DFT results

Crystal & Space group & Case & Theory & Remark & Result \\
\hline
tungsten disilicide (WSi$_2$) & #139 & Cd diffusing by the vacancy mechanism, on the Si sublattice, in a pair with one Si vacancy & r²SCAN & not checked against measurements; activation energies built on it missed their lab check & migration energy in the (001) plane 0.84 eV; upper bound on the migration barrier for three-dimensional diffusion 1.69 eV; energy of the highest solute–vacancy exchange transition state above the lowest-energy solute–vacancy pair 0.51 eV \\
tetragonal rutile tin dioxide & - & interstitial N diffusion, path: the lowest for long-range travel along one line, charge +1 & r²SCAN & a change of spin could lower the barrier; not checked against measurements & migration energy 1.32 eV \\
Ru$_2$Al$_3$ & #139 & Ni diffusing by the vacancy mechanism, on the Ru sublattice, in a pair with one Ru vacancy & r²SCAN & not checked against measurements; an upper bound; activation energies built on it missed their lab check & migration energy in the (001) plane 3.33 eV; upper bound on the migration barrier for three-dimensional diffusion 6.19 eV; energy of the highest solute–vacancy exchange transition state above the lowest-energy solute–vacancy pair 2.66 eV \\
niobium disilicide (NbSi$_2$) & #180 & Ir diffusing by the vacancy mechanism, on the Nb sublattice, in a pair with one Nb vacancy & r²SCAN & not checked against measurements; an upper bound; activation energies built on it missed their lab check & activation energy for migration in the [010] direction 5.05 eV; upper bound on the migration barrier for three-dimensional diffusion 5.22 eV; energy of the highest solute–vacancy exchange transition state above the lowest-energy solute–vacancy pair 4.27 eV \\
diffusion of the pair of substitutional Ni and a vacancy on Al sites in bulk Al3Sc & - & - & GGA-PBEsol & the same calculation in r2SCAN missed its lab check & E$_m$ 1.45 eV \\
O-vacancy hopping along the (110) twin boundary in monoclinic HfO$_2$ & - & defect charge +2 & DD-PBE0 & the same calculation in r2SCAN missed its lab check; no finite-size charge correction & migration barrier E$_m$, [001] direction 0.83 eV; in-plane diffusion barrier normal to [001] 0.87 eV; migration barrier along the easiest direction, referenced to bulk 0.00 eV \\
NbC & Fm-3m & Sb migration by the vacancy mechanism, on C's site, paired with a vacancy of C & optB86b-vdW on r²SCAN geometries & not checked against measurements; activation energies built on it missed their lab check & E$_m$ (3D) 3.17 eV; energy of the highest solute–vacancy exchange transition state above the lowest-energy solute–vacancy pair 2.93 eV \\
interstitial N transport along the Σ5 (210)[001] symmetric tilt grain boundary of CsCl-prototype NiAl & - & - & r²SCAN & not checked against measurements & migration barrier E$_m$, [001] direction 0.78 eV; migration barrier E$_m$, [1$\bar{2}$0] direction 1.76 eV; migration barrier along the easiest direction, referenced to bulk 0.24 eV; migration barrier in the easiest direction minus the bulk's, plus the segregation energy -1.51 eV \\